- SnGeSb2Te3Se2 [Cm]: HSE (remark: doubtful: it includes the strain energy of another functional's geometry) energy of mixing from SnGeSb2Te5 and SnGeSb2Se5 in the Cm structure 5.432 meV/atom